| formula | space group | system | functional | result |
|---|---|---|---|---|
| UHfTa2C4 | R3m, no. 160 | - | DFT (r2SCAN) | calculated electronic band gap 0.00 eV |
| TbBiO2Cl2 | P4/nmm, no. 129 | - | r²SCAN+rVV10 | mass density 7.39 g/cm3; E_compound − E_competing phases 11 meV/atom |
| Sr2MnSi2O7 melilite | - | - | r²SCAN+U+rVV10 | magnetic moment 0.00 μ_B/atom |
| TiCoNi2 | Amm2, no. 38 | - | DFT-PBEsol | maximum local moment m_max 0.66 Bohr magnetons; volume magnetization μ0M 0.20 T; abs((N_↑ − N_↓)/(N_↑ + N_↓)) at EF 61 %; energy by which FM order is favored over the best competing order 7 meV per magnetic atom |
| manganese phosphorus triselenide (MnPSe3) | C2/m, no. 12 | - | r²SCAN+rVV10 | shear modulus 17 GPa; modulus of elasticity in tension 43 GPa |
| Fe5SiB2 | I4/mcm, no. 140 | aluminum at an interstitial site (Al_i) | DFT (r2SCAN) | net spin moment change of the simulation cell after inserting one aluminum atom -1.71 Bohr magnetons |
| SrEu2Zn | Cmcm, no. 63 | - | r²SCAN+rVV10 | magnetic moment 4.00 μ_B/atom |
| AlZr6N4 | P6_3/mmc, no. 194 | - | DFT (r2SCAN) | mean atomic volume 14.8 A^3/atom |
| Sc6TeSe3 | P21/m | - | r²SCAN+rVV10 | mean atomic volume 22.1 A^3/atom |
| Mg2SnSe4 | I-4, no. 82 | - | r²SCAN+rVV10 | shear modulus 16 GPa; modulus of elasticity in tension 41 GPa |
| Ni3Ga7 | Im-3m, no. 229 | - | DFT (r2SCAN) | formation energy -0.30 eV per atom |
| G-phase Hf6Co7Al16 | - | spin polarization neglected | DFT (r2SCAN) | formation energy -0.53 eV per atom |
| Gd3CdO | Pm-3m, no. 221 | - | DFT (r2SCAN) | shear modulus 48 GPa; modulus of elasticity in tension 119 GPa |
| Li2ThTe3 | C2/m | - | r²SCAN+rVV10 | magnetic moment 0.00 μ_B/atom |
| PbAc2I2 | P-3m1, no. 164 | - | hybrid DFT (HSE06) | calculated lowest direct bandgap 0.82 eV |
| Ta2Ni3Ge | P6_3/mmc, no. 194 | (10-10) slab | DFT (r2SCAN) | E_surf 2.45 J/m² |